Within LDA on r2SCAN+rVV10 geometries, an isolated slab with 6 metal-atom layers built from bulk antipolar Pbca ZrO₂ in the (001) orientation (indices for (a, b, c) = (10.1, 5.3, 5.1) Å, 2 H₂O(ads) per 53 Å² on each side) (remark: not checked against measurements) is found to have an energy measured from the monoclinic (P21/c) bulk and a reservoir of free H₂O at 0 K of 155.9 meV per cation and a bulk energy of the parent phase with respect to monoclinic P21/c bulk of 26.4 meV per cation.
Within HSE06 on r2SCAN geometries, an O atom (bonded to 2 In and 1 Ga; to 2 In and 2 Ga without the defect; 3.63 Å from the defect) at interstitial H (charge +1; as a hydroxyl; nearest metals Ga at 2.5 Å, Ga at 2.7 Å, In at 2.7 Å, In at 2.7 Å and Ga at 2.8 Å) in a-InGaO (In:Ga = 1:1) (remark: such values missed their lab check; a learned potential made the glass) is found to have a C_Q(¹⁷O) of -3.39 MHz.
Within harmonic transition-state theory on rev-vdW-DF2, the reaction Ru(CH2CHCH2)2(cod)* → Ru(CH2CHCH2)(CH2CCH2)(cod)* + H* on Ru(0001) (cod: 1,5-cyclooctadiene) (remark: this method missed its lab check on barriers; it probably has a faster way to split) is found to have a decadic logarithm of the forward rate coefficient in s⁻¹ at 200 °C of 11.9, a decadic logarithm of the forward rate coefficient in s⁻¹ at 300 °C of 12.1, a decadic logarithm of the forward rate coefficient in s⁻¹ at 400 °C of 12.3 and a log10 of the reaction probability per gas-surface collision at 300 °C of 0.0.
Within ωB97M-V//r2SCAN+rVV10, HfCl4 adsorbed on a full inhibitor layer of acetylacetone (enol) (bound by Hacac + OH* → C5H7O2* + H2O; 2.0 per nm²) on a-TiO₂ with an OH site density of 4.1 sites/nm² (in-plane cell area 1.46 nm²) (remark: not checked against measurements; one patch of a glass that a learned potential made) is found to have a non-dissociative adsorption energy (negative if bound) of -2.11 eV.
Within HSE06 on r2SCAN geometries, a Ga atom (bonded to 5 O at 1.87 to 2.00 Å) in amorphous In-Ga-Zn-O (In:Ga:Zn = 3:1:2) (defect-free, melt-quenched sample 6) (remark: such values missed their lab check; a learned potential made the glass) is found to have a C_Q (e²qQ/h) of ⁷¹Ga of 10.7 MHz.
Within transition-state theory on rev-vdW-DF2//r2SCAN+rVV10 (no better than guessing on published processes), the initial uptake of bis(ethylcyclopentadienyl)ruthenium after the inhibitor bis(dimethylamino)dimethylsilane (100 Pa; a layer with a one-molecule gap in each cell wherever it stays) on bare Ru(0001) vs. a-Ta₂O₅ (4.7 OH/nm²) (precursor partial pressure 10 Pa) (remark: this method missed its lab check on sticking probabilities; first steps on ideal surfaces, not a film's selectivity; one patch of a glass that a learned potential made; the slab has a lower form; this approach missed its lab check on selectivity; uptake on Ru(0001) may be too high) is found to have a log10 of the uptake rate ratio of Ru(0001) to Ta₂O₅ at 150 °C of 25.1.
the gas-phase dissociation TiCl3(OiPr) → TiCl3 + OiPr was studied in r2SCAN-D4//ωB97X-D3(BJ) (remark: not checked against measurements), where its dissociation energy at 0 K equals 4.29 eV.
Within r2SCAN + T-matrix and Boltzmann transport, a substitutional Be atom (BeSi) in diamond cubic elemental silicon (net charge -2 per defect, number density 1 x 10^20/cm^3, scattering by free charge carriers excluded) (remark: this method missed its lab check on dopants that give free carriers) is found to have a lattice thermal conductivity κL at 200 K of 219 W/m·K, a lattice thermal conductivity κL at 400 K of 97.3 W/m·K and a lattice thermal conductivity κL at 600 K of 62.3 W/m·K.
Within rev-vdW-DF2 on r2SCAN+rVV10 geometries, the reaction Si-H + HBr → Si-Br + H2 of one molecule with one Si-H bond in hydrogenated amorphous silicon carbonitride (SiCN:H) with 39% H (modelled as Si36N22C28H54) (at one 1.47 Å bond picked as typical, with the attacked Si bonded to 1 H and 3 N, and the leaving H to 1 Si) (remark: barely checked against measurements; the glass is a bond-switching model; probably about 0.2 eV too low, to judge by coupled cluster on molecules) is found to have a saddle-point energy (isolated molecule + pristine glass taken as zero) of 0.86 eV and an activation energy relative to the molecule's lowest-energy state next to the bond of 1.40 eV.
Within r2SCAN + T-matrix and Boltzmann transport, Ca on Si's site in β-Si3N4 [P63/m] (charge -2, no free-carrier scattering, 1e20 defects/cm³, averaged over directions) (remark: this method missed its lab check on dopants that give free carriers; the defect's scattering is probably a little low; this method makes the pure crystal's conductivity far too high) is found to have a phonon thermal conductivity kph at 300 K for a Casimir length of 20 nm of 15.3 W/m·K, a phonon thermal conductivity kph at 300 K for a Casimir length of 100 nm of 25.0 W/m·K and a phonon thermal conductivity kph at 300 K for a Casimir length of 1000 nm of 35.5 W/m·K.
Within DD-PBE0, one F atom replacing one O atom in amorphous In-Ga-Zn oxide (In:Ga:Zn atomic ratio 1:3:2) (remark: a learned potential made the glass; not checked against measurements) is found to have a site-to-site standard deviation of the oxygen vacancy filling energy (from ½F₂, charge 0 → +1, EF at the conduction band minimum) of 0.30 eV and a site-to-site standard deviation of the oxygen vacancy filling energy (from ½F₂, charge +2 → +1, EF at the conduction band minimum) of 0.70 eV.
Within DFT-PBEsol, C-for-Si substitution at the CSL interface of tetragonal WSi₂(110) and TiN(111) (Ti-terminated) (Γ = 1/0.71 atoms/nm², 4:9 interface supercell, twisted by 0.2°, TiN lattice strained 1.2% and 0.4%) (remark: the same calculation in r2SCAN missed its lab check; an idealized interface, with no sites tried inside the TiN; the conductor would break within itself first) is found to have a ΔW_sep per solute atom (Rice-Wang), solute on the TiN fracture surface, negative for embrittlement of -0.29 eV.
one Y atom on free-standing graphene with a divacancy whose 4 rim atoms are replaced by O was studied in HSE06+rVV10 on r2SCAN+rVV10 geometries (remark: the same calculation in r2SCAN+rVV10 missed its lab check), where its depth of the deepest binding site below the free-atom energy (positive if bound) equals 4.60 eV, its energy at the top of the pass-through barrier, relative to the atom far from the sheet equals -2.89 eV, its ΔE at the most stable site, relative to an adatom on the defect-free sheet equals -2.90 eV and its ΔETS for passing through the sheet (ref. adatom on pristine sheet) equals -1.20 eV.
Within scalar-relativistic r2SCAN, a pair of neutral Ti and Ga atoms in vacuum (best candidate found for the electronic ground state) is found to have a ΔE from the lowest to the next-lowest electronic configuration found at R = 1.2 Å of 0.56 eV, a ΔE from the lowest to the next-lowest electronic configuration found at R = 1.3 Å of 0.62 eV, a ΔE from the lowest to the next-lowest electronic configuration found at R = 1.4 Å of 0.33 eV, a ΔE from the lowest to the next-lowest electronic configuration found at R = 1.5 Å of 0.02 eV, a ΔE from the lowest to the next-lowest electronic configuration found at R = 1.6 Å of 0.19 eV and a ΔE from the lowest to the next-lowest electronic configuration found at R = 1.8 Å of 0.25 eV.
Within scalar-relativistic r2SCAN, a pair of neutral Cr and I atoms in vacuum (lowest-energy state found, μ > 0 for I(δ+) polarity) is found to have a μ(R = 0.3 Å) of 2.03 D, a μ(R = 0.35 Å) of 0.64 D, a μ(R = 0.4 Å) of -0.29 D, a μ(R = 0.45 Å) of -2.15 D, a μ(R = 0.5 Å) of -1.54 D and a μ(R = 0.6 Å) of -1.53 D.
the aqueous cleavage of the Si-N bond of Si(NHSiH3)2(OH)-NHSiH3 (a cluster model of silicon nitride) by HF2⁻ (3 further explicit waters, etchant at 1 mol/L, associative path) was studied in DLPNO-CCSD(T)/CBS//B3LYP-D4 plus ωB97M-V/SMD solvation (remark: this method missed its lab check; ωB97M-V's Si-N barriers are far below those from measured etch rates), where its Gibbs free energy barrier at 25 °C (largest rise from the reactants or any preceding minimum) equals 60.8 kJ/mol and its log10(k_Eyring/s⁻¹) per bond at 25 °C with 1 mol/L etchant equals 2.1.
Within PBE0-D3(BJ)//ωB97X-D3(BJ), the gas-phase reaction e + COBr₂ → CBr₂ + O⁺ + 2e (remark: not checked against measurements) is found to have a thermochemical threshold at 0 K of 21.16 eV.
Within PBE0-D3(BJ)//ωB97X-D3(BJ), WF₅(OH)(g) dissociating to WF₅(g) and OH(g) (remark: not checked against measurements) is found to have a dissociation energy at 0 K of 4.06 eV.
TiI₃ adsorbate on Al₃Ti(110), Al-terminated was studied in detailed balance with unit sticking on RPBE//rev-vdW-DF2 (remark: the same calculation in rev-vdW-DF2 missed its lab check on binding energies), where its log₁₀ of the desorption rate coefficient in s⁻¹ at 200 °C equals -0.2, its log₁₀ of the desorption rate coefficient in s⁻¹ at 300 °C equals 2.9 and its log₁₀ of the desorption rate coefficient in s⁻¹ at 400 °C equals 5.0.
Interstitial Fe in zinc-blende ZnSe [F-43m] was studied in DFT-r2SCAN, where its nearest-neighbor Fe-Se distance (charge state +2) equals 2.45 Å and its nearest-neighbor Fe-Zn distance (charge state +1) equals 2.57 Å.
Ti(cyclo[CCHCHCHCH]) adsorbed on Si-terminated C54-TiSi2(111) precovered with 2.2 Ti(Cp) per nm² (slab cell with a surface area of 1.82 nm²) was studied in r2SCAN+rVV10//rev-vdW-DF2 (remark: the same calculation in rev-vdW-DF2 missed its lab check on clean surfaces; the clean surface's cell may differ in width), where its shift in adsorption energy vs. the clean surface (positive if weaker) equals 0.75 eV.
Within r2SCAN+rVV10, w-AlN:B with B at 4.17% of cation sites ((0001) film, εxx = εyy = +3%, single SQS cell (Al₄₆B₂N₄₈)) (remark: not checked against measurements) is found to have a unit-cell parameter a of 3.175 Å and a c of 4.849 Å.
Within scalar-relativistic r2SCAN, a pair of neutral Sb and Au atoms in vacuum (lowest electronic state found, unrestricted calculation) is found to have a mean-square total spin ⟨S²⟩ at a distance of 1.5 Å of 2.01, a mean-square total spin ⟨S²⟩ at a distance of 1.6 Å of 2.01, a mean-square total spin ⟨S²⟩ at a distance of 1.8 Å of 2.01, a mean-square total spin ⟨S²⟩ at a distance of 2 Å of 2.01, a mean-square total spin ⟨S²⟩ at a distance of 2.2 Å of 2.01 and a mean-square total spin ⟨S²⟩ at a distance of 2.4 Å of 2.01.
H₂O₂* → 2 OH* on CH₃C-precovered Rh(111) (6.0 CH₃C/nm²) (slab cell with a surface area of 1.01 nm²) was studied in optB88-vdW//rev-vdW-DF2 (remark: the same calculation in rev-vdW-DF2 missed its lab check on clean surfaces' barriers; the clean surface's value is doubtful), where its change in transition-state energy from the clean surface, with both energies relative to the gas equals -0.01 eV.
Mo migration by the interstitial mechanism in Ti2AlN [P63/mmc] was studied in DFT-r2SCAN, where its magnetic moment of Mo in the lowest-energy state equals 0.0 μB, its relaxation volume in the lowest-energy state equals 13.5 Å3, its shortest Mo-Al distance in the lowest-energy state equals 2.58 Å and its shortest Mo-Ti distance in the lowest-energy state equals 2.78 Å.
the gas-phase silylation Mo(N(CH3)2)4 + SiH4 → Mo(N(CH3)2)3(SiH3) + HN(CH3)2 was studied in PW6B95-D3(BJ)//ωB97X-D3(BJ) (remark: not checked against measurements), where its transition-state enthalpy relative to the separated reactants at 298 K for the triplet pathway equals 137.6 kJ/mol.
the reaction Al(CH3CH(CH2)CH3)Cl* → Al(CH3CH(CH2)CH3)* + Cl* on Al-terminated Al3Ta(110) was studied in rev-vdW-DF2 (remark: this method puts whole depositions too far uphill), where its reaction energy with each species adsorbed separately equals 0.44 eV.
B on Ga's site in zinc-blende GaSb [F-43m] (neutral, 1e20 defects/cm³, 300 K, relaxation-time approximation) was studied in HSE06 (partly with r2SCAN force constants) + T-matrix and Boltzmann transport (remark: the same calculation in r2SCAN missed its lab check), where its phonon frequency at 50% cumulative lattice thermal conductivity equals 1.1 THz and its phonon mean free path (MFP) at which cumulative κ reaches 50% of the total equals 640 nm.
the aqueous ligand substitution [As(OH)₃] + C₂H₄O₂ → [As(C₂H₃O₂)(OH)₂] + H₂O (ligand, in any protonation state: acetate) was studied in DLPNO-CCSD(T)/CBS//B3LYP-D4 plus ωB97M-V/SMD solvation with no outer waters (remark: not checked against measurements, and ωB97M-V/SMD's mean absolute error on binding constants is 8.1 log units), where its log_10 K (25 °C) equals -2.8.
Within PBE0-D3(BJ)//ωB97X-D3(BJ), gaseous Nb(NMe2)4 (name: tetrakis(dimethylamido)niobium) (remark: not checked against measurements; a ground state's spin is unsure; the ion is at best metastable) is found to have an adiabatic electron affinity EA_ad of -0.31 eV and a vertical detachment energy (VDE) of the anion of 0.08 eV.
Within rev-vdW-DF2, substitutional Au on the Pt site in freestanding 1T-PtSe₂ monolayer (remark: not checked against measurements) is found to have a formation energy when neutral (from fcc Au and fcc Pt) of 1.74 eV.
Within r2SCAN-D4//ωB97X-D3(BJ), gas-phase negative ion formation via e⁻ + FeOBr₂ → FeBr₂⁻ + O (remark: not checked against measurements) is found to have a thermochemical threshold at 0 K of 1.16 eV.